cubic SrTiO3 (Pm-3m) doped with Sb on 6.25% of the Ti sites (1.0×10²¹ cm⁻³), periodic array of neutral dopants, at the undoped r2SCAN lattice, no spin-orbit coupling by TASK on r²SCAN geometries (remark: the same calculation in HSE06 missed its lab check; forms that distort the whole host were lower) → theoretical bandgap shift of the undoped host with the same number of added electrons and a uniform compensating background 0.101 eV, m*_opt (undoped host + jellium, same electron concentration) 0.763 m_0, unscreened plasma energy Ep of the undoped host with an equal conduction-electron density on a uniform positive background 1.38 eV
Ge (Fd-3m) with Be on 0.781% of the Ge sites (3.4×10²⁰ cm⁻³), periodic array of neutral dopants, at the undoped r2SCAN lattice, no spin-orbit coupling, conduction band edge taken at L by r²SCAN (remark: the same calculation in HSE06 missed its lab check; the band edge that is followed isn't the host's outermost in this method) → theoretical energy gap change of the dopant-free host with an equal number of holes in a homogeneous neutralizing background 0.008 eV
Ge-doped GaSb (F-43m, 2.7×10²⁰ cm⁻³, 1.56% of Ga sites substituted), periodic array of neutral dopants, at the undoped r2SCAN+rVV10 lattice, no spin-orbit coupling by r²SCAN (remark: the same calculation in HSE06 missed its lab check) → theoretical bandgap shift of the undoped host with the same number of added electrons and a uniform compensating background 0.000 eV
InSb (F-43m) with S on 6.25% of the Sb sites (9.0×10²⁰ cm⁻³), periodic array of neutral dopants, at the undoped r2SCAN+rVV10 lattice, no spin-orbit coupling by r²SCAN (remark: the same calculation in HSE06 missed its lab check) → theoretical bandgap shift of the undoped host with the same number of added electrons and a uniform compensating background -0.004 eV
Mg-doped AlSb (F-43m, 2.7×10²⁰ cm⁻³, 1.56% of Al sites substituted), periodic array of neutral dopants, at the undoped r2SCAN+rVV10 lattice, no spin-orbit coupling by LAK on r²SCAN geometries (remark: the same calculation in HSE06 missed its lab check) → theoretical energy gap change of the dopant-free host with an equal number of holes in a homogeneous neutralizing background 0.007 eV, optical mass of the pristine host at the same hole density with compensating jellium 0.406 m_0, unscreened plasma energy Ep of the host crystal with the same hole density compensated by jellium instead of dopant ions 0.953 eV
Hf-doped GaN (P63mc, 1.39% of Ga sites substituted, 6.1×10²⁰ cm⁻³), periodic array of neutral dopants, at the undoped r2SCAN lattice, no spin-orbit coupling by LAK on r²SCAN geometries (remark: the same calculation in HSE06 missed its lab check) → theoretical bandgap shift of the undoped host with the same number of added electrons and a uniform compensating background -0.010 eV, absorption-edge blueshift for the pristine host with as many added electrons and a uniform compensating background 1.041 eV, m*_opt (undoped host + jellium, same electron concentration) 0.373 m_0, unscreened plasma energy Ep of the undoped host with an equal conduction-electron density on a uniform positive background 1.50 eV
crystalline Si3Ge (P-4m2) with 1.9×10²⁰ cm⁻³ of As impurities at 0.521% Si-site occupancy, ordered alloy, periodic array of neutral dopants, site beside 2 Si and 2 Ge, at the undoped r2SCAN lattice, site symmetry mm2, no spin-orbit coupling by LAK on r²SCAN geometries (remark: the same calculation in HSE06 missed its lab check; another form is close in energy, and other methods may prefer it) → theoretical bandgap shift of the undoped host with the same number of added electrons and a uniform compensating background 0.002 eV
P63mc GaN containing 1.2×10²¹ cm⁻³ of Zr_Ga substitutional defects (2.78% of Ga sites), periodic array of neutral dopants, at the undoped r2SCAN lattice, no spin-orbit coupling by TASK on r²SCAN geometries (remark: the same calculation in HSE06 missed its lab check) → theoretical bandgap shift of the undoped host with the same number of added electrons and a uniform compensating background -0.045 eV, absorption-edge blueshift for the pristine host with as many added electrons and a uniform compensating background 1.480 eV, m*_opt (undoped host + jellium, same electron concentration) 0.444 m_0, unscreened plasma energy Ep of the undoped host with an equal conduction-electron density on a uniform positive background 1.95 eV
GaP (F-43m) with 6.25% of the P atoms replaced by Ge (1.5×10²¹ cm⁻³), periodic array of neutral dopants, at the undoped r2SCAN lattice, no spin-orbit coupling by LAK on r²SCAN geometries (remark: the same calculation in HSE06 missed its lab check) → theoretical energy gap change of the dopant-free host with an equal number of holes in a homogeneous neutralizing background 0.042 eV, optical mass of the pristine host at the same hole density with compensating jellium 0.514 m_0, unscreened plasma energy Ep of the host crystal with the same hole density compensated by jellium instead of dopant ions 2.03 eV
BAs (F-43m) with 3.12% of the As atoms replaced by Si (1.1×10²¹ cm⁻³), periodic array of neutral dopants, at the undoped r2SCAN lattice, no spin-orbit coupling by TASK on r²SCAN geometries (remark: the same calculation in HSE06 missed its lab check) → theoretical energy gap change of the dopant-free host with an equal number of holes in a homogeneous neutralizing background 0.020 eV, optical mass of the pristine host at the same hole density with compensating jellium 0.312 m_0, unscreened plasma energy Ep of the host crystal with the same hole density compensated by jellium instead of dopant ions 2.25 eV
MgZnO2 (Pmc21) with Mo on 3.12% of the Mg sites (6.6×10²⁰ cm⁻³), ordered alloy, periodic array of neutral dopants, at the undoped r2SCAN lattice, site symmetry 1, no spin-orbit coupling by LAK on r²SCAN geometries (remark: the same calculation in HSE06 missed its lab check; another form is close in energy, and other methods may prefer it) → theoretical bandgap shift of the undoped host with the same number of added electrons and a uniform compensating background -0.004 eV, absorption-edge blueshift for the pristine host with as many added electrons and a uniform compensating background 0.742 eV, m*_opt (undoped host + jellium, same electron concentration) 0.440 m_0, unscreened plasma energy Ep of the undoped host with an equal conduction-electron density on a uniform positive background 1.44 eV
C-doped BP (F-43m, 6.7×10²⁰ cm⁻³, 1.56% of P sites substituted), periodic array of neutral dopants, at the undoped r2SCAN lattice, no spin-orbit coupling by TASK on r²SCAN geometries (remark: the same calculation in HSE06 missed its lab check) → theoretical energy gap change of the dopant-free host with an equal number of holes in a homogeneous neutralizing background 0.010 eV, optical mass of the pristine host at the same hole density with compensating jellium 0.354 m_0, unscreened plasma energy Ep of the host crystal with the same hole density compensated by jellium instead of dopant ions 1.62 eV
wurtzite-phase CdSe (P6_3mc) with an Br concentration of 4.9×10²⁰ cm⁻³ (2.78% of the Se sites), periodic array of neutral dopants, at the undoped r2SCAN+rVV10 lattice, no spin-orbit coupling by LAK on r²SCAN geometries (remark: the same calculation in HSE06 missed its lab check) → theoretical bandgap shift of the undoped host with the same number of added electrons and a uniform compensating background -0.003 eV, absorption-edge blueshift for the pristine host with as many added electrons and a uniform compensating background 1.157 eV, m*_opt (undoped host + jellium, same electron concentration) 0.337 m_0, unscreened plasma energy Ep of the undoped host with an equal conduction-electron density on a uniform positive background 1.41 eV
Cl_O-doped MgZnO2 (Pmc2_1, 1.56% of O sites, 6.6×10^20 cm^-3), ordered alloy, periodic array of neutral dopants, site beside 2 Mg and 2 Zn, at the undoped r2SCAN lattice, site symmetry m, no spin-orbit coupling by TASK on r²SCAN geometries (remark: the same calculation in HSE06 missed its lab check; another form is close in energy, and other methods may prefer it) → theoretical bandgap shift of the undoped host with the same number of added electrons and a uniform compensating background -0.048 eV, absorption-edge blueshift for the pristine host with as many added electrons and a uniform compensating background 0.652 eV, m*_opt (undoped host + jellium, same electron concentration) 0.456 m_0, unscreened plasma energy Ep of the undoped host with an equal conduction-electron density on a uniform positive background 1.41 eV
Cd-doped InSb (F-43m, 4.5×10²⁰ cm⁻³, 3.12% of In sites substituted), periodic array of neutral dopants, at the undoped r2SCAN+rVV10 lattice, no spin-orbit coupling by r²SCAN (remark: the same calculation in HSE06 missed its lab check) → theoretical energy gap change of the dopant-free host with an equal number of holes in a homogeneous neutralizing background 0.004 eV, increase in the absorption threshold energy on adding the same number of holes to the undoped host in jellium 0.407 eV, optical mass of the pristine host at the same hole density with compensating jellium 0.377 m_0, unscreened plasma energy Ep of the host crystal with the same hole density compensated by jellium instead of dopant ions 1.28 eV
Ce_Zn-doped MgZnO2 (Pmc2_1, 3.12% of Zn sites, 6.6×10^20 cm^-3), ordered alloy, periodic array of neutral dopants, at the undoped r2SCAN lattice, no spin-orbit coupling by TASK on r²SCAN geometries (remark: the same calculation in HSE06 missed its lab check) → theoretical bandgap shift of the undoped host with the same number of added electrons and a uniform compensating background -0.048 eV, absorption-edge blueshift for the pristine host with as many added electrons and a uniform compensating background 0.652 eV, m*_opt (undoped host + jellium, same electron concentration) 0.456 m_0, unscreened plasma energy Ep of the undoped host with an equal conduction-electron density on a uniform positive background 1.41 eV